Simulation summary

r2SCAN predicts that the calcium gold germanide Ca3Au3Ge in C2/m has a density of electronic states at εF of 0.42 per eV per atom.